Task: estimate the r2SCAN ΔSCF on r2SCAN+rVV10 geometries result for a surface Hf atom (bonded to 5 O and N, and to Cl of the adsorbate; 1.2 Å below the adsorbate-free surface's top heavy atom) beside reacted SiMe3Cl (split into C3H9Si (on N) and Cl (on Hf)) on aminated monoclinic HfO2(001), with 3.8 bridging NH2 and 3.8 bridging OH per nm² (coverage 0.95 per nm²) (remark: its lab check passed, but had no case like this; the surface is metastable, as it has a lower form; its calibration, in a metal, may not carry over; other products may be lower; less sure for a transition metal in a compound).
Answer: BE(Hf 4f7/2) relative to E_vac of the surface prior to adsorption (single-line experimental calibration) 20.57 eV

Task: estimate the scalar-relativistic ωB97M-V result for an isolated neutral P–Bi atom pair (zero of energy at infinitely separated atoms, lowest electronic state obtained) (remark: not checked against measurements; lacks spin-orbit coupling, which matters here).
Answer: pair interaction energy at an interatomic distance of 1.6 Å 10.24 eV, pair interaction energy at an interatomic distance of 1.8 Å 1.537 eV, pair interaction energy at an interatomic distance of 2 Å -2.040 eV and pair interaction energy at an interatomic distance of 2.2 Å -3.018 eV

Q: What does PBEsol + Landauer transport give for the Σ17(410)[001] STGB in fcc Ir (remark: the same calculation in r2SCAN missed its lab check)?
A: The specific resistance is 0.611 fΩ m², the mean reflection coefficient for electrons is 55.6 % and the ballistic Landauer conductance per unit area is 0.9105 ×10¹⁵ S/m².

Task: estimate the rev-vdW-DF2 result for the reaction cyclo[CH2CH2CHCHCH]* → CpH* + H* on Si-terminated C49-TiSi2(021) (axes a < c < b).
Answer: breaking C-H bond distance at the TS 1.83 Å, imaginary frequency of the transition state (magnitude, rigid slab) 414 1/cm, q_Bader(ads) at the TS -0.85 e and zero-point energy correction to the forward activation energy -0.19 eV

Q: What does r2SCAN+rVV10 give for a free-standing (100) slab of tetragonal (P42/nmc) ZrO2 with 8 cation layers (Miller indices referred to a 3.6 × 3.6 × 5.2 Å cell, under -3% biaxial strain, clean surfaces) (remark: not checked against measurements; the film left that phase as it relaxed, and what it became depends on the search; the k-mesh can miss a band edge)?
A: The ionisation potential averaged over the two faces is 6.38 eV, the χ (mean of both faces) is 2.79 eV and the computed E_g (counting any surface states) is 3.58 eV.

Task: estimate the rev-vdW-DF2 result for the band of the antisymmetric Si-Cl stretch of Cl bonded to Si (one mode per cell) at the reacting site after the step SiH2Cl2(g) → SiHCl2* + H* (at the two atoms of one dimer (bare Si and bare C)) on clean Si(001)-2×1 (2.4 nm² cell) (remark: the product may have lower forms).
Answer: band position (harmonic approximation) 533 1/cm

Task: estimate the scalar-relativistic r2SCAN result for an isolated neutral V–W atom pair (lowest of the calculated electronic states).
Answer: ε_HOMO(R = 0.3 Å) -5.35 eV, ε_HOMO(R = 0.35 Å) -4.86 eV, ε_HOMO(R = 0.4 Å) -4.98 eV, ε_HOMO(R = 0.45 Å) -2.62 eV, ε_HOMO(R = 0.5 Å) -2.78 eV and ε_HOMO(R = 0.6 Å) -2.28 eV

Q: What does transition-state theory on optB88-vdW//r2SCAN+rVV10 give for the reaction [CHO2]* + MoO2Cl2 → Cl* + [CHO2]MoO2Cl at a full inhibitor layer of HCOOH (bound by HCOOH + NH2* → CHO2* + NH3; 4.3 per nm²) on amorphous Si3N4 with surface densities of 4.3 NH2 and 4.3 NH per nm² (surface cell area 1.16 nm², p = 10 Pa) (remark: not checked against measurements; from a constrained structure, not a true saddle; its edge-sharing tetrahedra may be unusually reactive; one patch of a glass that a learned potential made; the slab has a lower form; with estimated vibrations)?
A: The Arrhenius activation energy of the reaction from the adsorbed state at 400 °C is 0.55 eV, the log k (base 10, k in s⁻¹) for the surface reaction from the adsorbed state at 400 °C is 9.1 and the log10 of the reactive sticking coefficient at 400 °C is -3.0.

Task: estimate the LAK ΔSCF on r2SCAN geometries result for an O atom (neighbours Zn at 1.91 Å (which has 4 O), In at 2.11 Å (5 O), In at 2.15 Å (3 O); 3.48 Å from the defect) at an O vacancy holding one H (charge -1; as H on metal; the missing O was bonded to 2 In and 1 Ga; nearest metals Zn at 1.7 Å, In at 2.0 Å, In at 2.5 Å, Zn at 3.0 Å and Ga at 3.5 Å) in amorphous InGaZnO4 (cooled at 270 K/ps) (remark: not checked against measurements; a learned potential made the glass; it may ionize in a larger cell; metals trap two of the electrons, and in HSE06 such forms are almost never as stable as charge +1; without the cell's charged background, about 0.2 eV higher per unit of positive charge).
Answer: O 1s core-level shift (CLS) from the mean O binding energy in the pristine film -1.46 eV

Q: What does transition-state theory on optB88-vdW//r2SCAN+rVV10 give for the reaction O-H* + Ru(EtCp)2 → O-Ru(EtCp)* + EtCpH (Ru(EtCp)2 = bis(ethylcyclopentadienyl)ruthenium) at a full inhibitor layer of acetic acid (bound by AcOH + OH* → C2H3O2* + H2O; 0.7 per nm²) on methylated amorphous SiO2 (a model of SiOCH), with 2.8 Si-CH3 and 1.4 OH per nm² (1.45 nm² cell, gas at 10 Pa) (remark: not checked against measurements; one patch of a glass that a learned potential made; the slab may have a lower form; with estimated vibrations)?
A: The log10(r_net / s⁻¹) per site at 150 °C, competing reactions neglected is -20.5, the log10(r_net / s⁻¹) per site at 250 °C, competing reactions neglected is -15.8 and the log10(r_net / s⁻¹) per site at 350 °C, competing reactions neglected is -12.6.

Task: estimate the DFT-LDA result for SrHfO3 in its perovskite form (Pnma, stress-free, axes a_pc ≤ b_pc ≤ c_pc) (remark: this method missed its lab check).
Answer: a 4.030 Å, unit-cell dimension b 4.040 Å, cell length c 4.040 Å and volume per formula unit 65.78 Å^3

Q: What does r2SCAN+rVV10 give for wurtzite Al0.75Sc0.25N doped with 8.33% La on the cation sites ((0001) layer biaxially strained by +1%, one Al32Sc12La4N48 quasirandom cell, no configurational averaging) (remark: not checked against measurements)?
A: The longitudinal sound velocity v_33^D is 8.37 km s⁻¹.

Q: What does optB88-vdW//r2SCAN+rVV10 give for the reaction O-H* + Ru(C6H6)(chd) → O-Ru(C6H6)(chd·H)* (Ru(C6H6)(chd) = (benzene)(1,3-cyclohexadiene)ruthenium) on amorphous MoO3 surface bearing 4.1 OH groups per square nanometer, a model of the native oxide on Mo metal (1.46 nm² of surface per supercell) (remark: not checked against measurements; one patch of a glass that a learned potential made)?
A: The E(adsorbed products) − E(separated reactants) is -1.88 eV.

Task: estimate the B3LYP-D4/C-PCM result for aqueous-phase scission of the silicon–oxygen bond in Si(OH)F2-OSiH3 (a molecular model for SiO2) by H2SO4 (associative reaction path, 1 M etchant as a preformed complex, 3 added explicit waters) (remark: this method missed its lab check).
Answer: Gibbs free energy at 25 °C of the upper point relative to the lower point (points taken from the ωB97M-V barrier) 62.7 kJ/mol

Task: estimate the PBEsol on r2SCAN geometries result for Ru on Si's site in WSi2 [I4/mmm] (remark: not checked against measurements; may not be converged with the cell's size).
Answer: E_sol(Ru), μ_Ru = E_bulk(Ru), μ_Si = E_bulk(Si) 3.24 eV

Q: What does PBE0-D3(BJ)//ωB97X-D3(BJ) give for the gas-phase dissociative ionization e⁻ + ZnCl2(NMe3) → ZnCl(NMe3)⁺ + Cl + 2 e⁻ (remark: not checked against measurements)?
A: The minimum energy thermochemically required for the reaction at 0 K is 10.38 eV.

Task: estimate the LC-ωPBE-D3(BJ)/SMD//B3LYP-D4 result for the aqueous cleavage of the Si-N bond of Si(NH2)F2-N(SiH3)2 (a cluster model of silicon nitride) by water (3 further explicit waters, in pure water, associative path) (remark: this method missed its lab check; the change with temperature is unreliable; probably overstates the barrier, as another protonated group would leave first; ωB97M-V's Si-N barriers are far below those from measured etch rates).
Answer: log10(k_Eyring/s⁻¹) per bond at 80 °C in pure water 5.7 and log10(k_Eyring/s⁻¹) per bond at 160 °C in pure water 6.0

Task: estimate the r2SCAN+rVV10 result for a 180° ferroelectric domain wall lying in the (21-30) plane of wurtzite SiC (IDB*-type boundary kinked every 2½ cells, advancing by displacement of its kinks, biaxially strained by +4% in the plane normal to the polar axis) (remark: not checked against measurements; small changes of the gap are unreliable).
Answer: computed E_g (of a single domain, on the supercell's k-mesh) 2.74 eV, computed E_g (with the walls, on the supercell's k-mesh) 2.64 eV, upward shift of the valence band top from its single-domain position 0.08 eV and CBM shift with respect to the single domain -0.02 eV

Task: estimate the r2SCAN+rVV10//rev-vdW-DF2 result for CH3NC(CH3)N adsorbed on Sc/Si-terminated ScSi(010) (axes c < a < b) (remark: the same calculation in rev-vdW-DF2 missed its lab check; the program warned about an electronic state).
Answer: reaction energy to form it from the gases CH4, NH3 and H2 2.11 eV

Q: What does DFT-LDA give for a SrTiO3–LaAlO3 perovskite superlattice with (110) orientation (alternating 3 and 1 cation layers, zero stress, space group P21/m, pseudocubic axes with a ≤ b) (remark: the same calculation in r2SCAN+rVV10 missed its lab check; omits the quantum motion that keeps real SrTiO3 non-polar)?
A: The a-axis soft-mode frequency is 115 1/cm, the frequency of the soft mode polarized along b is 115 1/cm, the soft-mode frequency (E ∥ c) is 86 1/cm, the fractional soft-mode contribution to ε_ion along a is 0.12, the soft-mode share of the b-axis lattice permittivity is 0.11 and the soft-mode fraction of the ionic dielectric constant along c is 0.17.

Task: estimate the rev-vdW-DF2 on r2SCAN+rVV10 geometries result for unsupported single-layer h-BN containing one B monovacancy (V_B) with a single N atom on it (remark: r2SCAN+rVV10 missed the one such barrier measured; changing places with one of the sheet's atoms may be far easier; partly strain, at r2SCAN+rVV10's lattice constant).
Answer: energy at the permeation saddle point (free-atom limit taken as zero) -8.22 eV, energy relative to ½ N2 (at the transition state for passing through) -3.11 eV and energy relative to an adatom on the pristine sheet (at the transition state for passing through) -7.71 eV

Task: estimate the harmonic transition-state theory on rev-vdW-DF2 result for the reaction CuCl* → Cu* + Cl* on Al-terminated θ-CuAl2(001) precovered with 6.8 CH3 per nm² (slab area 1.46 × 10⁻¹⁴ cm² per cell) (remark: this method missed its lab check on clean surfaces' barriers; the surface itself rearranges; the layer rearranges into a higher form than its reference, and a lower one may exist; an adsorbed atom has sunk below the surface; the saddle has no imaginary mode on a rigid slab).
Answer: log10 k_b (s⁻¹ per site, unit coverages) at 300 °C 4.6

Task: estimate the RPBE//rev-vdW-DF2 result for the reaction NH2* + NH* → NH3* + N* on N/Ti-terminated TiN(100) (remark: not checked against measurements).
Answer: reaction energy E_rxn, non-interacting separate adsorbates 1.06 eV

Task: estimate the HSE06 on r2SCAN+rVV10 geometries result for ZB GaN containing 4.17% indium (cation basis) (no applied stress, one SQS realization with cell contents Ga46In2N48) (remark: this method missed its lab check).
Answer: computed E_g (counting any defect levels) 2.90 eV